r²SCAN predicts that ScAl [P21/m] has an electronic density of states near the Fermi level (within about 0.4 eV) of 0.894 states/eV per atom and a highest phonon frequency at q = 0 for the cell used in the calculation of 355.8 cm-1.
HSE12+SOC gives CdI2-type titanium ditelluride an electronic density of states near the Fermi level (within about 0.4 eV) of 0.261 states/eV per atom.
vdW-DF predicts that La$_3$Y$_3$Zn$_3$AlTl$_2$ [Imm2, #44] has an electronic density of states near the Fermi level (within about 0.4 eV) of 0.831 states/eV per atom.
r²SCAN gives Au4In7Cu [P-43m] an electronic density of states near the Fermi level (within about 0.4 eV) of 0.365 states/eV per atom.
PBEsol gives AgSO4 [P-1] (-3% biaxial strain in the (010) plane) an electronic density of states near the Fermi level (within about 0.4 eV) of 0.317 states/eV per atom, a strain energy per atom of 3.105 meV/atom and a mean in-plane stress (negative in compression) of -1.266 GPa.
PBEsol gives Ta8Si3C [P-3m1] an electronic density of states near the Fermi level (within about 0.4 eV) of 0.505 states/eV per atom, a highest phonon frequency at q = 0 for the cell used in the calculation of 524.3 cm-1 and an enthalpy of mixing ΔH$_{mix}$ from the P-3m1 end members Ta$_2$C and Ta$_2$Si of 148.9 meV/atom.
rVV10 gives Sn$_2$Si$_3$Se$_6$ [C2, #5] an electronic density of states near the Fermi level (within about 0.4 eV) of 0.316 states/eV per atom.
HSEsol gives SnSiTe$_3$ [P-31m, #162] an electronic density of states near the Fermi level (within about 0.4 eV) of 0.294 states/eV per atom.